- cubic double perovskite Sr2NiWO6: DFT-PBEsol calculated density 7.066 g cm⁻³, mean nearest-neighbour distance 2.098 angstrom, unit cell dimension a 7.846 angstrom, average distance from Sr to its 12 nearest neighbors 2.774 angstrom [measured: Sr2NiWO6 (tetragonal double perovskite, I4/m): density 6.97 g/cm³ (powder, nanostructure, 292 K, X-ray density, nanocrystalline, 49 nm crystallites, XRD Rietveld refinement)]
- iridium cobalt silicide (IrCoSi2) (space group P21, no. 4), (1 0 0) surface plane, 13.7 Å film: DFT-PBEsol E_vac − EF 4.86 eV